Calculated properties

BaHfAs2 in P6_3/mmc
functional: r2SCAN+SOC
volume: 26.4 Å³/atom